Computed values

compound & symmetry & method & result \\
\hline
rhombohedral intermetallic Ca4Au3Sn & No. 166 & r²SCAN & volume per atom 24.6 Å^3/atom \\
orthorhombic intermetallic Ta6CoRh5 & No. 71 & r²SCAN & orbital-resolved DOS at E_F for Ta 5d (eV⁻¹ per Ta atom) 0.91; orbital-resolved DOS at E_F for Co 3d (eV⁻¹ per Co atom) 0.55; orbital-resolved DOS at E_F for Rh 4d (eV⁻¹ per Rh atom) 0.39 \\